gaseous AlMe2Et⁻ (doublet, anion of: ethyldimethylaluminium) was studied in ωB97X-D3(BJ) (remark: the ion is at best metastable), where its shortest Al–C bond length (central atom to ligand) equals 2.016 Å, its largest Al–C separation between centre and ligand equals 2.021 Å and its angle between two Al–C bonds equals 110 °.
Within ωB97X-D3(BJ), gaseous AlMe2(OiPr)⁻ (doublet, anion of: isopropoxodimethylaluminium (DMAI)) (remark: the ion is at best metastable) is found to have a shortest Al–C bond length (central atom to ligand) of 1.999 Å, a largest Al–C separation between centre and ligand of 2.010 Å, a R_Al–O of 1.778 Å, an angle between two Al–C bonds of 113 °, a θ_min(C–Al–O) of 107 ° and a maximum C-Al-O angle of 110 °.